[r2SCAN+rVV10] amorphous SiO2, one He atom, at one cell's bottleneck, in a ring of 7 Si and 7 O atoms, centred 2.12 Å from the nearest atom of the undisturbed glass, closest contact He to O 2.35 Å (remark: not checked against measurements; a learned potential made the glass): permeation activation energy E_P (maximum along the most favorable pathway through the glass, measured from the free gas) = 0.19 eV, diffusion energy barrier ΔE_diff (top of the easiest pathway through the glass, with the lowest-energy site as zero) = 0.23 eV, zero-point vibrational energy correction to the permeation barrier height = 0.04 eV
[rev-vdW-DF2 on r2SCAN+rVV10 geometries] organosilicate glass (SiCOH) with two methyl groups to three Si (modelled as Si27C18O45H54), one Ar atom, at one cell's bottleneck, centred 1.71 Å from the nearest atom of the undisturbed glass, closest contact Ar to H 2.58 Å (remark: not checked against measurements; the glass is a bond-switching model): permeation activation energy E_P (maximum along the most favorable pathway through the glass, measured from the free gas) = 0.06 eV, diffusion energy barrier ΔE_diff (top of the easiest pathway through the glass, with the lowest-energy site as zero) = 0.24 eV